Calculated properties

cubic Bi₁₂SnO₂₀ (I23, no. 197); DFT-HSE06; calculated smallest direct gap 4.060 eV; hole mass (harmonic mean over directions) 0.963 m_e; shear modulus (Hill average) 31.18 GPa; Young's modulus (Hill average) 78.92 GPa; elastic constant C11 119.7 GPa; elastic constant C12 24.35 GPa